Formula, Symmetry, Case, Method, Remark, Result
TaN, Fm-3m, "randomly placed O atoms on N sites, 5.8 per 100 lattice sites, or 12% of the N sites, atoms at rest, averaged over directions", PBEsol + Kubo-Greenwood, "not checked against measurements; over 15% unsure, as the sampled cells differ; may be somewhat high, as the method gives the perfect crystal a resistivity too; the perfect host distorts too; part may come from the host's own distortion; many defects may have changed form on relaxing; a cell changed shape, which a film might not allow; not fully relaxed", residual (zero-temperature) resistivity 84.6 uOhm cm; ρ_res/c (c = defect concentration) 15 μΩ cm per % of sites
pristine Ru(0001), -, "Si atom (in C3H7Cl2Si; bonded to C and 2 Cl, and to Ru of the surface) of reacted Si(nPr)Cl3 (split into C3H7Cl2Si (on Ru) and Cl (on Ru)), coverage 0.99 per nm²", r2SCAN ΔSCF on r2SCAN+rVV10 geometries, not checked against measurements; other products may be lower, "core-level Si 2p3/2 binding-energy shift (relative to Si bonded to C and 3 Cl in gaseous Si(nPr)Cl3, after adding the adsorbate-free surface's work function) -3.08 eV; initial-state part of the Si 2p3/2 shift (relative to Si bonded to C and 3 Cl in gaseous Si(nPr)Cl3, after adding the adsorbate-free surface's work function) -0.37 eV; final-state (screening) part of the Si 2p3/2 shift (relative to Si bonded to C and 3 Cl in gaseous Si(nPr)Cl3, after adding the adsorbate-free surface's work function) -2.71 eV"
α-cristobalite SiO2(101) with 4.9 single silanols per nm², -, "Al atom (in C2H6AlO; bonded to O and C, and to 2 O of the surface) of the adsorbed product of the step O-AlEt2* + H2O → O-AlEt(OH)* + C2H6 (earlier: AlEt3 monomer binds at O-H and loses Et as C2H6), coverage 0.61 per nm²", PBEsol ΔSCF on r2SCAN+rVV10 geometries, "its lab check passed, but had no case like this; its calibration, in a metal, may not carry over; the product may have lower forms", aluminum 2p3/2 ionisation energy referred to the adsorbate-free surface's vacuum level after calibration against a single measured line 79.38 eV
"F2 adsorption complex on OH-covered amorphous InGaZnO4, with 6.9 OH groups/nm²", -, "coverage 0.86 per nm², reacted: split into F (on Ga and Zn) and F (on Ga), 1 F-F bond opened", HSE06-D3//r2SCAN+rVV10, "not checked against measurements; one small patch, and a learned potential made the glass; the surface is metastable, as it has a lower form", reactive adsorption energy from the gas (negative if exothermic) -3.53 eV
AlN(10-10) surface without adsorbates, -, "reaction Al(CH3)3(g) → Al(CH3)2* + CH3* (dissociative adsorption; Al(CH3)2 goes to the N atom and CH3 to the Al atom) at two bonded surface atoms (bare Al and bare N), 1.23 nm² cell", rev-vdW-DF2//r2SCAN+rVV10, not checked against measurements, "energy of adsorption before reaction, with negative values for bound states -2.71 eV; product energy referenced to the separated reactants -2.81 eV"
Cu, "Fm-3m, cubic", "atomic O adsorbate on the (100)-oriented surface, unreconstructed, with the step along [011], on the vicinal (9 -1 1) surface with terraces 11.4 Å wide, one O per 7.6 Å of step, with O at the step, bonded to 2 Cu of the step's edge and 2 Cu of the terrace", PBEsol, -, "height h above the ideal (unrelaxed) step edge 0.80 Å; signed horizontal distance from the ideal, unrelaxed step edge (downhill positive) -1.25 Å; shortest O-Cu interatomic distance 1.95 Å"
hafnium zirconium oxide (HfZrO4), "Pc, monoclinic", "oxygen–hafnium divacancy, polar orthorhombic phase, Hf and Zr in alternate (001) planes, charge -1, spin 1/2, on the O site with 2 Hf and 1 Zr at a mean 2.11 Å, about C1 symmetry, nucleus: O with 1 Hf at 2.09 Å and 2 Zr at 2.10 to 2.12 Å, 2.72 Å from the atom with the most spin", PBEsol on HSE06 geometries, this charge is never the stable one, "¹⁷O A_iso -4.18 MHz; oxygen-17 anisotropic hyperfine constant b, defined by A∥ = a + 2b -4.42 MHz; ¹⁷O quadrupole coupling constant 1.19 MHz; net unpaired spin inside the atomic Voronoi polyhedron 0.027 electrons"
molybdenum silicide (MoSi2), "I4/mmm, tetragonal", "isolated [001] nanowire with a diameter of 1.28 nm, made, 75 atoms per repeat, as Mo25Si50", RPBE on rescaled r2SCAN geometries, "functionals differ widely on its moments; its moments gain little, and may vanish with more k-points", largest local magnetic moment on any atom 0.00 μ_B